Relaxed structures from a DFT study of these cases, among others:
- HfCl4 adsorbed on a full inhibitor layer of butylphosphonic acid (bound by BuPO3H2 → PC4H10O3* + H*; 2.8 per nm²) on wurtzite CoO(0001) with 5.7 bridging OH per nm² (a model of cobalt's native oxide)
- the reaction HfCl4 → HfCl3* + Cl* at a full inhibitor layer of butylphosphonic acid (bound by BuPO3H2 → PC4H10O3* + H*; 2.8 per nm²) on wurtzite CoO(0001) with 5.7 bridging OH per nm² (a model of cobalt's native oxide)
- the reaction [C4H9O3P]H* + HfCl4 → [C4H9O3P]HfCl3* + HCl at a full inhibitor layer of butylphosphonic acid (bound by BuPO3H2 → PC4H10O3* + H*; 2.8 per nm²) on wurtzite CoO(0001) with 5.7 bridging OH per nm² (a model of cobalt's native oxide)
- the reaction HfCl4 → HfCl4* (between the inhibitors) at a full inhibitor layer of butylphosphonic acid (bound by BuPO3H2 → PC4H10O3* + H*; 2.8 per nm²) on wurtzite CoO(0001) with 5.7 bridging OH per nm² (a model of cobalt's native oxide)
- the reaction O-H* + HfCl4 → O-HfCl3* + HCl at a full inhibitor layer of butylphosphonic acid (bound by BuPO3H2 → PC4H10O3* + H*; 2.8 per nm²) on wurtzite CoO(0001) with 5.7 bridging OH per nm² (a model of cobalt's native oxide)
- HfCl4 adsorbed on a full inhibitor layer of butylphosphonic acid (bound by BuPO3H2 → PC4H10O3* + H*; 2.8 per nm²), less one molecule per cell, on wurtzite CoO(0001) with 5.7 bridging OH per nm² (a model of cobalt's native oxide)
- the reaction [C4H9O3P]* + HfCl4 → Cl* + [C4H9O3P]HfCl3* at a full inhibitor layer of butylphosphonic acid (bound by BuPO3H2 → PC4H10O3* + H*; 2.8 per nm²), less one molecule per cell, on wurtzite CoO(0001) with 5.7 bridging OH per nm² (a model of cobalt's native oxide)
- the reaction O-H* + HfCl4 → O-HfCl3* + HCl at a full inhibitor layer of butylphosphonic acid (bound by BuPO3H2 → PC4H10O3* + H*; 2.8 per nm²), less one molecule per cell, on wurtzite CoO(0001) with 5.7 bridging OH per nm² (a model of cobalt's native oxide)

They can include metastable forms and reference structures, such as a clean host or a free molecule. Learned potentials proposed many of the starting structures, and made any amorphous part.

A slab (C12Co48H49O65P3), relaxed in r2SCAN+rVV10 with the first 40 atoms held:
177
Lattice="12.7368 0 0 -6.3684 11.0304 0 0 0 27.5" pbc="T T F"
H 1.754 0.906 6
H 8.122 0.905 6.001
H 0.161 3.662 6
H 6.529 3.664 6.001
H -1.429 6.42 6.001
H 4.937 6.42 6
H -3.023 9.176 6.001
H 3.343 9.177 6.001
O 1.616 0.841 6.953
O 7.983 0.842 6.953
O 4.662 0.851 7.036
O 11.029 0.853 7.035
O 0.023 3.599 6.952
O 3.07 3.609 7.035
O 6.391 3.6 6.953
O 9.437 3.61 7.036
O -1.568 6.356 6.953
O 1.477 6.366 7.035
O 4.799 6.357 6.953
O 7.845 6.368 7.035
O -3.161 9.113 6.953
O -0.115 9.124 7.035
O 3.206 9.114 6.953
O 6.253 9.125 7.036
Co -0.131 1.685 7.573
Co 6.237 1.686 7.574
Co -1.722 4.443 7.574
Co 4.645 4.444 7.574
Co -3.314 7.199 7.574
Co 3.053 7.201 7.574
Co -4.906 9.958 7.574
Co 1.461 9.959 7.574
Co 3.227 1.888 7.74
Co 9.595 1.89 7.74
Co 1.635 4.645 7.739
Co 8.002 4.647 7.74
Co 0.044 7.403 7.741
Co 6.411 7.405 7.739
Co -1.549 10.16 7.74
Co 4.818 10.162 7.739
O 6.361 1.836 9.523
O -0.001 1.866 9.53
O 4.726 4.525 9.525
O -1.618 4.602 9.531
O -3.223 7.337 9.535
O 3.103 7.353 9.528
O -4.811 10.115 9.545
O 1.54 10.107 9.545
O 3.132 1.832 9.683
O 9.506 1.853 9.67
O 1.534 4.601 9.695
O 7.909 4.587 9.687
O -0.019 7.307 9.693
O 6.288 7.37 9.659
O -1.616 10.055 9.678
O 4.723 10.082 9.672
Co 4.677 6.381 10.121
Co 4.768 0.911 10.194
Co 7.913 0.901 10.241
Co 11.144 0.939 10.198
Co -3.254 9.158 10.231
Co 3.103 9.162 10.237
Co 1.523 0.903 10.272
Co 6.304 3.643 10.254
Co -0.077 3.681 10.32
Co 3.126 3.691 10.33
Co 9.556 3.714 10.303
Co -1.648 6.41 10.277
Co 7.904 6.461 10.251
Co -0.006 9.148 10.32
Co 6.345 9.213 10.301
Co 1.575 6.428 10.406
O 4.732 6.228 12.028
O 4.788 0.897 12.132
O 11.095 0.909 12.125
O 1.602 0.849 12.248
O 7.995 0.896 12.204
O -0.103 3.612 12.245
O 6.339 3.574 12.224
O 9.508 3.743 12.247
O -1.675 6.424 12.21
O 7.765 6.518 12.195
O -3.203 9.131 12.197
O 3.157 9.145 12.203
O 3.065 3.674 12.29
O -0.026 9.128 12.285
O 6.328 9.222 12.265
O 1.667 6.478 12.351
Co -0.025 1.794 12.79
Co 3.197 1.807 12.801
Co 9.56 1.902 12.827
Co 4.73 4.48 12.827
Co 7.883 4.648 12.758
Co -3.278 7.283 12.791
Co 3.309 7.311 12.842
Co 6.143 7.361 12.814
Co -1.627 10.101 12.781
Co 1.576 10.079 12.791
Co 4.709 10.137 12.843
Co 6.397 1.763 12.851
Co -4.77 10.05 12.878
Co -1.646 4.63 13.145
Co 1.498 4.581 13.111
Co -0.06 7.298 13.076
O -0.015 5.511 14.063
O 4.745 7.541 14.256
O -0.219 1.412 14.733
O 3.748 1.848 14.727
O 9.989 1.783 14.74
O 7.725 5.024 14.693
O 6.247 1.334 14.793
O 5.076 4.935 14.786
H 4.893 5.906 14.845
O -3.546 7.115 14.784
H 4.743 8.317 14.833
O 1.761 10.249 14.812
O -1.826 10.486 14.777
O 4.522 10.466 14.814
O 1.634 3.458 14.9
H 6.053 4.876 14.94
O -0.881 7.956 14.92
O -4.429 9.668 14.86
H 0.9 2.824 15.042
O -2.498 4.832 14.977
H -0.072 5.508 15.022
H -1.771 7.556 15.03
H -4.282 8.699 14.981
H -1.028 8.916 15.049
H -3.528 10.04 15.011
H 2.724 10.358 14.997
H 7.679 0.046 15.074
H 2.456 2.948 15.059
P 11.155 0.909 15.239
P 4.837 0.906 15.253
P 9.003 5.644 15.305
H 8.849 2.374 16.072
H 7.35 2.324 16.203
O 8.145 2.409 16.746
H 6.665 6.266 16.849
H 10.903 3.152 16.95
C 4.819 0.92 17.044
C 11.145 1.001 17.028
C 8.746 5.726 17.073
H 6.824 0.173 17.297
H 5.033 1.95 17.347
H 7.712 7.608 17.274
H -0.786 9.956 17.326
H 11.858 0.268 17.416
H 3.797 0.696 17.368
H 10.144 0.696 17.353
H -0.218 2.626 17.376
H 8.644 4.683 17.386
C -1.28 2.411 17.537
H -3.084 6.131 17.531
C 7.52 6.549 17.475
C -0.549 10.97 17.662
H 5.717 4.752 18.624
C 7.134 6.357 18.941
C 11.114 2.579 19.013
H 7.337 4.186 19.014
H -1.751 4.74 18.981
H 10.039 2.415 19.14
C 6.6 4.96 19.235
H 6.375 7.099 19.206
C -0.53 11.012 19.189
H 7.261 1.609 19.298
H -0.166 4.127 19.446
H 5.595 2.119 19.544
C -1.24 3.954 19.542
H 0.135 10.217 19.541
H 11.62 1.802 19.596
H 8.003 6.564 19.575
H -1.527 10.772 19.576
C 6.309 1.319 19.748
H 6.315 4.856 20.283
H -1.506 4.069 20.595
H 6.439 1.27 20.831

A slab (C12Co48H49O65P3), relaxed in r2SCAN+rVV10 with the first 40 atoms held:
177
Lattice="12.7368 0 0 -6.3684 11.0304 0 0 0 27.5" pbc="T T F"
H 1.754 0.906 6
H 8.122 0.905 6.001
H 0.161 3.662 6
H 6.529 3.664 6.001
H -1.429 6.42 6.001
H 4.937 6.42 6
H -3.023 9.176 6.001
H 3.343 9.177 6.001
O 1.616 0.841 6.953
O 7.983 0.842 6.953
O 4.662 0.851 7.036
O 11.029 0.853 7.035
O 0.023 3.599 6.952
O 3.07 3.609 7.035
O 6.391 3.6 6.953
O 9.437 3.61 7.036
O -1.568 6.356 6.953
O 1.477 6.366 7.035
O 4.799 6.357 6.953
O 7.845 6.368 7.035
O -3.161 9.113 6.953
O -0.115 9.124 7.035
O 3.206 9.114 6.953
O 6.253 9.125 7.036
Co -0.131 1.685 7.573
Co 6.237 1.686 7.574
Co -1.722 4.443 7.574
Co 4.645 4.444 7.574
Co -3.314 7.199 7.574
Co 3.053 7.201 7.574
Co -4.906 9.958 7.574
Co 1.461 9.959 7.574
Co 3.227 1.888 7.74
Co 9.595 1.89 7.74
Co 1.635 4.645 7.739
Co 8.002 4.647 7.74
Co 0.044 7.403 7.741
Co 6.411 7.405 7.739
Co -1.549 10.16 7.74
Co 4.818 10.162 7.739
O -0.025 1.843 9.535
O 6.329 1.856 9.537
O -1.622 4.566 9.537
O -3.238 7.329 9.529
O 3.146 7.351 9.535
O -4.811 10.128 9.531
O 1.535 10.129 9.543
O 4.75 4.566 9.554
O 3.104 1.842 9.682
O 9.477 1.816 9.666
O 1.551 4.569 9.687
O 7.904 4.561 9.689
O -0.069 7.349 9.665
O 6.314 7.326 9.668
O -1.66 10.081 9.668
O 4.704 10.078 9.667
Co 4.739 0.928 10.222
Co 11.115 0.928 10.224
Co -1.67 6.395 10.231
Co 1.542 6.439 10.249
Co 4.711 6.393 10.232
Co -3.274 9.148 10.236
Co 3.084 9.177 10.237
Co 6.346 9.194 10.236
Co 1.511 0.899 10.288
Co 7.869 0.915 10.284
Co 6.304 3.649 10.325
Co -0.066 3.65 10.285
Co 3.167 3.688 10.333
Co 9.533 3.668 10.294
Co 7.926 6.423 10.296
Co -0.035 9.202 10.284
O 11.092 0.913 12.147
O 4.694 0.915 12.151
O 7.907 0.927 12.244
O 9.521 3.64 12.239
O -1.613 6.354 12.16
O 4.731 6.372 12.195
O 7.859 6.43 12.233
O 1.49 6.478 12.189
O -3.251 9.085 12.182
O -0.072 9.216 12.233
O 3.103 9.159 12.221
O 6.328 9.202 12.169
O 1.547 0.861 12.262
O 0.005 3.624 12.251
O 6.342 3.605 12.311
O 3.158 3.713 12.301
Co 3.136 7.294 12.611
Co -3.206 7.256 12.85
Co -1.7 10.088 12.799
Co 4.732 10.09 12.79
Co -0.045 1.789 12.888
Co 3.118 1.848 12.852
Co 6.283 1.765 12.916
Co 9.535 1.828 12.907
Co -1.592 4.549 12.918
Co 1.538 4.638 12.89
Co 7.946 4.594 12.903
Co -0.126 7.386 12.925
Co 6.278 7.378 12.878
Co -4.796 10.05 12.88
Co 1.531 10.111 12.861
Co 4.776 4.564 12.978
O 4.882 10.266 14.73
O -2.106 10.363 14.704
O 5.95 1.213 14.819
O 9.756 1.267 14.79
O -0.453 1.573 14.786
O 3.471 1.763 14.787
O -1.877 4.709 14.826
O 8.323 4.843 14.804
O 5.09 5.117 14.84
O 1.616 5.192 14.751
O -3.037 6.977 14.768
O 0.135 7.224 14.77
O 6.14 7.559 14.799
O -4.782 9.48 14.793
O 1.566 10.388 14.848
H 0.964 5.973 14.924
H 7.379 8.667 14.942
H 8.644 0.046 14.971
H 5.49 6.029 14.962
H 0.748 10.896 15.044
H 5.491 8.232 15.053
H -3.873 9.291 15.078
P 4.525 0.744 15.252
P 11.12 0.678 15.25
P -3.099 5.519 15.276
H -0.698 7.259 15.253
H 1.502 4.453 15.415
H 5.559 4.489 15.466
H 0.67 2.526 15.811
H 2.202 2.547 15.845
H 6.46 2.633 15.868
H 7.342 3.903 15.878
O 1.422 3.016 16.196
O 6.555 3.499 16.305
H -3.248 8.282 16.913
C 11.128 0.628 17.04
C 4.497 0.662 17.038
H 7.644 6.518 16.958
C -3.153 5.554 17.068
H -0.891 9.769 17.102
H 3.491 0.329 17.317
H 12.137 0.328 17.343
H -1.363 2.755 17.34
H 4.083 10.852 17.341
H 6.555 0.1 17.356
H 4.622 1.676 17.429
H 9.708 2.204 17.372
H 9.402 4.523 17.379
H -2.156 5.819 17.435
H 7.125 8.923 17.477
C 8.512 6.502 17.627
C -0.81 10.744 17.597
C 10.723 1.948 17.694
C -3.722 7.928 17.835
C -4.841 8.873 18.251
H -4.475 9.887 18.423
H 8.153 6.11 18.584
H -2.934 7.92 18.597
C -0.919 10.559 19.105
C 10.777 1.871 19.216
H 7.417 8.532 19.173
H 0.031 8.612 19.173
H -1.921 10.188 19.349
H 1.141 9.958 19.41
H -0.937 1.633 19.526
H 5.546 0.502 19.597
H 10.151 1.037 19.554
H 9.289 3.399 19.61
H -1.789 4.001 19.581
C 0.134 9.597 19.636
C 10.32 3.16 19.884
H 0.058 9.471 20.717
H 10.365 3.085 20.972

A slab (C12Co48H49O65P3), relaxed in r2SCAN+rVV10 with the first 40 atoms held:
177
Lattice="12.7368 0 0 -6.3684 11.0304 0 0 0 27.5" pbc="T T F"
H 1.754 0.906 6
H 8.122 0.905 6.001
H 0.161 3.662 6
H 6.529 3.664 6.001
H -1.429 6.42 6.001
H 4.937 6.42 6
H -3.023 9.176 6.001
H 3.343 9.177 6.001
O 1.616 0.841 6.953
O 7.983 0.842 6.953
O 4.662 0.851 7.036
O 11.029 0.853 7.035
O 0.023 3.599 6.952
O 3.07 3.609 7.035
O 6.391 3.6 6.953
O 9.437 3.61 7.036
O -1.568 6.356 6.953
O 1.477 6.366 7.035
O 4.799 6.357 6.953
O 7.845 6.368 7.035
O -3.161 9.113 6.953
O -0.115 9.124 7.035
O 3.206 9.114 6.953
O 6.253 9.125 7.036
Co -0.131 1.685 7.573
Co 6.237 1.686 7.574
Co -1.722 4.443 7.574
Co 4.645 4.444 7.574
Co -3.314 7.199 7.574
Co 3.053 7.201 7.574
Co -4.906 9.958 7.574
Co 1.461 9.959 7.574
Co 3.227 1.888 7.74
Co 9.595 1.89 7.74
Co 1.635 4.645 7.739
Co 8.002 4.647 7.74
Co 0.044 7.403 7.741
Co 6.411 7.405 7.739
Co -1.549 10.16 7.74
Co 4.818 10.162 7.739
O -0.034 1.859 9.539
O 6.343 1.859 9.536
O -1.613 4.568 9.542
O -3.255 7.341 9.529
O 3.137 7.343 9.526
O -4.82 10.138 9.528
O 4.754 4.568 9.554
O 1.542 10.106 9.556
O 9.476 1.816 9.666
O 3.115 1.854 9.684
O 1.558 4.54 9.671
O 7.918 4.559 9.691
O 6.307 7.332 9.665
O -0.091 7.355 9.661
O -1.658 10.08 9.671
O 4.682 10.067 9.669
Co 4.748 0.931 10.205
Co 11.114 0.918 10.209
Co -1.689 6.4 10.222
Co 1.536 6.415 10.204
Co 4.695 6.4 10.235
Co -3.284 9.161 10.232
Co 6.336 9.2 10.233
Co 1.511 0.915 10.27
Co 7.875 0.9 10.275
Co -0.052 3.664 10.317
Co 6.308 3.654 10.32
Co 9.545 3.665 10.296
Co 7.912 6.424 10.288
Co 3.084 9.139 10.28
Co -0.041 9.198 10.297
Co 3.171 3.702 10.36
O 4.728 0.915 12.136
O 11.086 0.897 12.134
O 1.41 6.421 12.102
O 1.556 0.893 12.244
O 7.917 0.896 12.24
O -1.688 6.376 12.163
O 4.726 6.414 12.177
O 7.835 6.421 12.229
O -3.262 9.124 12.181
O 6.328 9.223 12.167
O 6.367 3.612 12.311
O 9.551 3.628 12.25
O 0.034 3.686 12.282
O 3.179 3.742 12.322
O 3.123 9.06 12.262
O -0.08 9.201 12.268
Co -0.056 1.826 12.814
Co 3.151 1.863 12.798
Co 3.078 7.206 12.843
Co -3.269 7.299 12.839
Co -0.121 7.345 12.802
Co -1.702 10.105 12.806
Co 1.571 10.07 12.832
Co 4.71 10.076 12.788
Co 6.311 1.771 12.905
Co 9.534 1.808 12.904
Co -1.584 4.567 12.901
Co 4.798 4.606 12.944
Co 7.971 4.59 12.89
Co 6.261 7.398 12.863
Co -4.813 10.091 12.872
Co 1.586 4.693 13.118
O 2.569 6.102 14.36
O -0.475 1.663 14.733
O 4.917 10.329 14.724
O -2.133 10.43 14.701
O 5.973 1.228 14.822
O 9.745 1.293 14.81
O 3.515 1.852 14.755
O 8.46 4.779 14.787
O -1.741 4.958 14.844
O 0.101 6.953 14.774
O -3.157 7.06 14.771
O 6.171 7.565 14.799
O -4.797 9.548 14.798
O 1.556 10.373 14.83
O 1.417 3.553 14.872
O 5.179 5.125 14.851
H 1.034 6.629 14.891
H 7.386 8.721 14.939
H 8.649 0.011 14.968
H 0.637 2.975 15.022
H 3.258 5.784 14.959
H 5.59 6.044 14.954
H -0.511 6.212 15
H 0.75 10.913 14.999
H 2.198 2.995 15.069
H 5.497 8.21 15.058
H -3.882 9.364 15.066
P 11.136 0.741 15.233
P 4.53 0.806 15.241
P -3.075 5.614 15.279
H 5.683 4.488 15.446
H 6.522 2.624 15.843
H 7.454 3.86 15.859
O 6.644 3.491 16.274
H 7.602 6.495 16.925
H -3.368 8.334 16.929
C 4.474 0.734 17.029
C 11.214 0.709 17.023
C -3.15 5.627 17.074
H -0.974 9.815 17.127
H 4.032 9.763 17.231
H 3.454 0.432 17.291
H 12.243 0.439 17.284
H 9.205 0.005 17.389
H 6.507 0.116 17.397
H 4.623 1.747 17.416
H 11.047 1.733 17.366
H 9.461 4.584 17.377
H 6.965 8.877 17.424
H -2.179 5.956 17.457
C 8.453 6.514 17.614
C -0.875 10.79 17.617
C 3.861 10.756 17.658
C -3.852 7.962 17.837
C -5.021 8.859 18.219
H -4.699 9.888 18.396
H 8.091 6.099 18.56
H -3.087 7.988 18.622
H 7.227 8.502 19.13
C -1.03 10.622 19.123
H -0.109 8.663 19.238
C 3.982 10.689 19.179
H -2.045 10.27 19.34
H 5.018 10.45 19.446
H 3.374 9.855 19.541
H 1.007 10 19.507
H 5.436 0.568 19.609
H 8.891 1.205 19.605
H 10.556 1.784 19.616
C -0.01 9.65 19.698
C 9.916 0.94 19.88
H -0.127 9.532 20.776
H 9.952 0.83 20.965

A slab (C12Cl4Co48H49HfO65P3), relaxed in r2SCAN+rVV10 with the first 40 atoms held:
182
Lattice="12.7368 0 0 -6.3684 11.0304 0 0 0 27.5" pbc="T T F"
H 1.754 0.906 6
H 8.122 0.905 6.001
H 0.161 3.662 6
H 6.529 3.664 6.001
H -1.429 6.42 6.001
H 4.937 6.42 6
H -3.023 9.176 6.001
H 3.343 9.177 6.001
O 1.616 0.841 6.953
O 7.983 0.842 6.953
O 4.662 0.851 7.036
O 11.029 0.853 7.035
O 0.023 3.599 6.952
O 3.07 3.609 7.035
O 6.391 3.6 6.953
O 9.437 3.61 7.036
O -1.568 6.356 6.953
O 1.477 6.366 7.035
O 4.799 6.357 6.953
O 7.845 6.368 7.035
O -3.161 9.113 6.953
O -0.115 9.124 7.035
O 3.206 9.114 6.953
O 6.253 9.125 7.036
Co -0.131 1.685 7.573
Co 6.237 1.686 7.574
Co -1.722 4.443 7.574
Co 4.645 4.444 7.574
Co -3.314 7.199 7.574
Co 3.053 7.201 7.574
Co -4.906 9.958 7.574
Co 1.461 9.959 7.574
Co 3.227 1.888 7.74
Co 9.595 1.89 7.74
Co 1.635 4.645 7.739
Co 8.002 4.647 7.74
Co 0.044 7.403 7.741
Co 6.411 7.405 7.739
Co -1.549 10.16 7.74
Co 4.818 10.162 7.739
O -0.013 1.843 9.532
O 6.351 1.849 9.53
O -1.633 4.574 9.536
O -3.248 7.336 9.532
O 3.135 7.342 9.536
O -4.809 10.133 9.532
O 1.569 10.116 9.541
O 4.727 4.561 9.561
O 9.503 1.812 9.665
O 3.111 1.865 9.69
O 1.539 4.575 9.688
O 7.893 4.566 9.682
O 6.3 7.319 9.666
O -0.057 7.35 9.67
O -1.659 10.082 9.664
O 4.714 10.069 9.667
Co 4.749 0.933 10.197
Co 11.135 0.913 10.229
Co -1.674 6.407 10.213
Co -3.274 9.157 10.241
Co 6.353 9.186 10.245
Co 1.522 0.903 10.29
Co 7.895 0.905 10.266
Co -0.072 3.649 10.272
Co 6.292 3.648 10.308
Co 9.517 3.667 10.275
Co 1.553 6.437 10.275
Co 4.691 6.395 10.251
Co 7.912 6.426 10.294
Co -0.023 9.214 10.261
Co 3.109 9.153 10.27
Co 3.143 3.707 10.37
O 4.719 0.919 12.124
O 11.141 0.905 12.149
O 7.958 0.898 12.224
O -0.046 3.623 12.235
O 9.454 3.62 12.221
O -1.606 6.372 12.155
O 4.714 6.371 12.199
O 7.849 6.421 12.233
O 1.491 6.467 12.219
O -3.224 9.101 12.188
O 3.174 9.1 12.239
O 6.358 9.185 12.174
O -0.034 9.254 12.21
O 1.576 0.871 12.269
O 6.332 3.575 12.28
O 3.073 3.774 12.355
Co 3.153 1.873 12.796
Co -1.673 4.533 12.81
Co -3.231 7.262 12.803
Co -0.082 7.41 12.82
Co -1.669 10.108 12.813
Co 1.616 10.083 12.833
Co 4.764 10.079 12.819
Co 6.334 1.739 12.878
Co -0.015 1.8 12.903
Co 9.574 1.806 12.892
Co 7.894 4.59 12.92
Co 3.139 7.267 12.895
Co 6.253 7.368 12.896
Co -4.783 10.055 12.897
Co 4.763 4.558 12.95
Co 1.444 4.675 12.972
O 3.705 1.92 14.697
O -2.963 7.018 14.744
O -0.463 7.931 14.713
O 5.051 10.359 14.718
O -2.156 10.454 14.694
O 6.09 1.116 14.773
O 9.866 1.306 14.769
O -0.344 1.686 14.835
O -1.84 4.743 14.777
O 5.427 4.927 14.756
O 8.391 4.887 14.795
O 0.72 5.015 14.798
O 6.297 7.486 14.817
O -4.795 9.493 14.798
O 1.686 10.329 14.83
H -0.27 4.872 14.867
H 7.366 8.665 14.943
H 5.734 5.85 14.969
H -1.373 7.637 14.965
H 0.875 10.853 15.025
H 2.405 10.995 14.972
Cl 3.014 6.919 15.126
H -3.897 9.334 15.123
P 4.634 0.798 15.227
H 5.53 7.959 15.171
P 11.231 0.752 15.269
P -3.055 5.563 15.275
H 5.849 4.287 15.399
H 0.132 7.732 15.463
H 2.597 2.519 15.597
H 0.997 2.429 15.719
H 6.742 2.452 15.87
H 7.591 3.74 15.927
O 1.797 2.886 16.075
O 6.805 3.313 16.318
Hf 1.557 4.996 16.639
H 7.74 6.662 16.932
H -3.107 8.382 16.886
C 4.569 0.821 17.009
C 11.164 0.675 17.066
C -3.08 5.634 17.06
H 3.555 0.514 17.29
H 9.096 1.254 17.281
H 4.683 1.864 17.325
H 10.224 2.591 17.343
H -0.832 9.933 17.302
H 4.636 10.657 17.333
H 6.62 0.282 17.41
H 12.148 0.963 17.449
H 9.46 4.615 17.402
H -2.076 5.887 17.414
Cl 0.698 7.109 17.478
H 7.287 9.082 17.496
C 8.607 6.621 17.601
C 10.073 1.558 17.672
Cl 3.669 4.736 17.651
C -0.752 10.959 17.677
C -3.579 8.03 17.811
Cl -0.067 3.972 18.027
C -4.666 9.002 18.252
H -4.268 10.004 18.427
H 8.236 6.243 18.558
H -2.778 7.993 18.558
C 10.048 1.501 19.193
H 7.603 8.668 19.181
C -0.891 10.967 19.195
H 7.972 2.109 19.358
H 9.907 0.462 19.51
H 5.515 0.972 19.549
H 9.122 3.431 19.535
H -1.883 10.587 19.464
H 11.022 1.814 19.584
H 0.141 9.096 19.568
H 1.182 10.516 19.629
C 8.947 2.378 19.772
C 0.186 10.14 19.881
H 8.889 2.289 20.858
H 0.083 10.174 20.966

A slab (C12Cl4Co48H49HfO65P3), relaxed in r2SCAN+rVV10 with the first 40 atoms held:
182
Lattice="12.7368 0 0 -6.3684 11.0304 0 0 0 27.5" pbc="T T F"
H 1.754 0.906 6
H 8.122 0.905 6.001
H 0.161 3.662 6
H 6.529 3.664 6.001
H -1.429 6.42 6.001
H 4.937 6.42 6
H -3.023 9.176 6.001
H 3.343 9.177 6.001
O 1.616 0.841 6.953
O 7.983 0.842 6.953
O 4.662 0.851 7.036
O 11.029 0.853 7.035
O 0.023 3.599 6.952
O 3.07 3.609 7.035
O 6.391 3.6 6.953
O 9.437 3.61 7.036
O -1.568 6.356 6.953
O 1.477 6.366 7.035
O 4.799 6.357 6.953
O 7.845 6.368 7.035
O -3.161 9.113 6.953
O -0.115 9.124 7.035
O 3.206 9.114 6.953
O 6.253 9.125 7.036
Co -0.131 1.685 7.573
Co 6.237 1.686 7.574
Co -1.722 4.443 7.574
Co 4.645 4.444 7.574
Co -3.314 7.199 7.574
Co 3.053 7.201 7.574
Co -4.906 9.958 7.574
Co 1.461 9.959 7.574
Co 3.227 1.888 7.74
Co 9.595 1.89 7.74
Co 1.635 4.645 7.739
Co 8.002 4.647 7.74
Co 0.044 7.403 7.741
Co 6.411 7.405 7.739
Co -1.549 10.16 7.74
Co 4.818 10.162 7.739
O -0.009 1.817 9.538
O 6.36 1.825 9.53
O -1.616 4.562 9.534
O -3.244 7.318 9.533
O 3.144 7.319 9.536
O -4.821 10.113 9.543
O 1.573 10.093 9.54
O 4.734 4.54 9.562
O 9.507 1.804 9.665
O 3.114 1.852 9.692
O 1.549 4.561 9.69
O 7.885 4.563 9.681
O -0.055 7.332 9.669
O 6.304 7.33 9.673
O -1.668 10.067 9.665
O 4.718 10.066 9.67
Co 4.751 0.919 10.193
Co 11.133 0.903 10.244
Co 9.518 3.663 10.25
Co -1.67 6.394 10.221
Co 4.706 6.377 10.245
Co -3.283 9.139 10.243
Co -0.027 9.195 10.244
Co 1.53 0.887 10.306
Co 7.906 0.885 10.266
Co -0.061 3.628 10.273
Co 6.297 3.624 10.313
Co 1.556 6.42 10.274
Co 7.91 6.419 10.297
Co 3.121 9.135 10.264
Co 6.342 9.185 10.289
Co 3.151 3.69 10.379
O 4.749 0.906 12.118
O 7.973 0.868 12.224
O 11.122 0.909 12.167
O -0.041 3.603 12.238
O 9.469 3.644 12.188
O 4.731 6.342 12.193
O -1.625 6.383 12.164
O 7.847 6.427 12.237
O 1.492 6.454 12.22
O -3.25 9.093 12.193
O 3.182 9.077 12.229
O -0.044 9.23 12.193
O 6.325 9.212 12.231
O 1.603 0.874 12.29
O 6.34 3.541 12.286
O 3.091 3.753 12.368
Co 3.194 1.855 12.824
Co -1.66 4.537 12.806
Co -3.243 7.264 12.844
Co -0.082 7.396 12.831
Co 1.6 10.05 12.808
Co -1.677 10.092 12.781
Co 6.358 1.704 12.905
Co -0.017 1.778 12.908
Co 9.543 1.834 12.889
Co 7.9 4.583 12.889
Co 3.153 7.244 12.864
Co 6.246 7.369 12.898
Co -4.784 10.059 12.933
Co 4.735 10.108 12.864
Co 4.785 4.535 12.972
Co 1.455 4.656 12.962
O -2.216 10.46 14.639
O 3.887 1.955 14.69
O -0.488 7.915 14.716
O 6.19 0.942 14.774
O -0.28 1.505 14.833
O 9.902 1.761 14.797
O -1.782 4.792 14.767
O 5.5 4.867 14.768
O 8.44 4.851 14.753
O 0.761 5.038 14.789
O -2.982 7.023 14.798
O 6.315 7.451 14.824
O -4.854 9.484 14.834
O 1.809 10.029 14.8
O 4.542 10.485 14.784
H -0.234 4.924 14.871
H 5.828 5.781 14.981
H -1.395 7.613 14.974
H 7.329 8.631 14.962
H 2.757 10.186 15.023
Cl 3.121 6.849 15.102
H 1.272 10.771 15.138
P 4.709 0.74 15.209
H 5.515 7.826 15.216
H -3.954 9.345 15.165
P 11.094 0.917 15.285
P -3.035 5.545 15.273
H 5.958 4.204 15.359
H 0.114 7.761 15.47
H 2.721 2.536 15.554
H 1.115 2.415 15.683
H 6.862 2.313 15.793
H 7.725 3.597 15.822
O 1.904 2.912 15.996
O 6.935 3.184 16.221
Hf 1.651 5.028 16.6
C 4.562 0.704 16.989
C 11.067 0.868 17.071
C -3.092 5.537 17.057
H 7.507 5.857 17.124
H -1.735 9.58 17.105
H 3.494 0.839 17.196
H 8.922 0.825 17.283
H 8.453 7.319 17.302
H 3.302 10.258 17.267
H 11.948 0.302 17.39
H 5.067 1.588 17.394
H 11.201 1.894 17.426
H 9.655 4.488 17.373
H -2.166 5.983 17.435
Cl 0.835 7.158 17.451
H -0.225 10.352 17.542
C 9.788 0.253 17.638
C 8.409 6.263 17.593
C -1.313 10.439 17.639
Cl 3.743 4.715 17.659
Cl 0.012 4.022 17.977
C 8.278 6.152 19.107
C -1.716 10.367 19.109
C 9.783 0.227 19.162
H 6.137 6.481 19.183
H -1.756 8.206 19.229
H -2.801 10.503 19.178
H 2.028 9.606 19.346
H 7.632 0.166 19.409
H 8.222 5.093 19.381
H 7.096 7.95 19.375
H 9.896 1.249 19.541
H 4.29 10.701 19.512
H 5.098 0.179 19.65
H -3.554 6.546 19.582
C 7.05 6.887 19.626
C 2.146 10.628 19.716
H -0.239 8.914 19.757
C -1.32 9.053 19.764
H 6.962 6.804 20.71
H -1.661 9.008 20.8
H 2.154 10.591 20.806
